| Crystal | Method | Distance to the nearest Ag atom (at its lowest site) [Å] | Height above the clean surface's outermost atom (at its lowest site) [Å] | Bader charge (at its lowest site) [e] | Magnitude of its Hirshfeld spin moment (at its lowest site) [μB] |
|---|---|---|---|---|---|
| a single Pt adatom on Ag(111) under 3% of biaxial compression | r2SCAN+rVV10 | 2.57 | 1.93 | -0.43 | 0.00 |